First-principles data

S2Sb2Te (No. 139) (at 4.5 GPa) was studied in r²SCAN (remark: doubtful), where its density of states within about 0.2 eV of the Fermi level equals 0.097 states/eV per atom. AuBi4PdSb4 (No. 21) was studied in DFT-LDA, where its density of states within about 0.2 eV of the Fermi level equals 0.540 states/eV per atom. ReWS2Se2 (P3m1) (at 1.5 GPa) was studied in rev-vdW-DF2, where its density of states within about 0.2 eV of the Fermi level equals 0.455 states/eV per atom. platinum monogermanide (No. 221) was studied in DFT-LDA, where its density of states within about 0.2 eV of the Fermi level equals 0.436 states/eV per atom and its mean Fermi velocity equals 8.611 10⁵ m/s. Within PBE+D3(BJ), PtTe4V (No. 10) is found to have a density of states within about 0.2 eV of the Fermi level of 0.581 states/eV per atom, a spin polarisation near the Fermi level of 45.22 % and a largest spin moment on one atom of 1.611 μB. PbZn (No. 51) was studied in GGA-PBE, where its density of states within about 0.2 eV of the Fermi level equals 0.422 states/eV per atom and its mean Fermi velocity equals 10.60 10⁵ m/s. Within GGA-PBEsol, SnCd2Se2Te (P3m1) is found to have a density of states within about 0.2 eV of the Fermi level of 0.143 states/eV per atom. Cd3Nb2P4 (No. 215) (in the unit cell of Nb2Cd3As4) was studied in r²SCAN, where its density of states within about 0.2 eV of the Fermi level equals 0.675 states/eV per atom. β-LiPb was studied in r²SCAN, where its density of states within about 0.2 eV of the Fermi level equals 0.327 states/eV per atom, its mean Fermi velocity equals 14.81 10⁵ m/s, its shear modulus (Hill average) equals 11.81 GPa, its Young's modulus (Hill average) equals 31.98 GPa, its elastic constant C11 equals 45.51 GPa and its elastic constant C12 equals 31.78 GPa. Within r²SCAN+rVV10, zirconium ditelluride (No. 164) (in the unit cell of PtTe2) is found to have a density of states within about 0.2 eV of the Fermi level of 0.305 states/eV per atom and a mean Fermi velocity of 4.164 10⁵ m/s. Mn3PtRu2Sb3 (No. 156) was studied in r²SCAN, where its density of states within about 0.2 eV of the Fermi level equals 0.611 states/eV per atom, its spin polarisation near the Fermi level equals -12.42 % and its largest spin moment on one atom equals 3.871 μB. Within GGA-PBEsol, Bi2In5P3 (No. 119) (in the unit cell of In5P3Sb2) (remark: doubtful) is found to have a density of states within about 0.2 eV of the Fermi level of 0.027 states/eV per atom. Within GGA-PBEsol, AgAsClNi (No. 160) (-0.75% biaxial strain parallel to (0001)) is found to have a density of states within about 0.2 eV of the Fermi level of 0.645 states/eV per atom, a mean Fermi velocity of 2.871 10⁵ m/s, an energy relative to the unstrained cell of 0.643 meV/atom and a mean in-plane stress, positive in tension of -0.708 GPa. Within PBE+D3(BJ), 1T-tantalum diselenide is found to have a density of states within about 0.2 eV of the Fermi level of 0.482 states/eV per atom, a mean Fermi velocity of 5.717 10⁵ m/s, a shear modulus (Hill average) of 36.53 GPa, a Young's modulus (Hill average) of 87.72 GPa, an energy relative to the trigonal prismatic (2H) structure of 10.74 meV/atom and a Poisson's ratio (Hill average) of 0.201. AlAsIn3P3 (No. 38) (at 2 GPa) was studied in GGA-PBE, where its density of states within about 0.2 eV of the Fermi level equals 0.498 states/eV per atom. Within GGA-PBE, CsCuLi2S2 (No. 187) is found to have a density of states within about 0.2 eV of the Fermi level of 0.174 states/eV per atom.